alpha-Al2O3 (R-3c), Y dopant on an Al site, defect charge +1, electron spin 1/2, point symmetry ~C1 by r2SCAN on HSE06 geometries → net spin on all the Al atoms -0.02 electrons, net spin on all the O atoms 1.01 electrons, net spin on all the Y atoms 0.01 electrons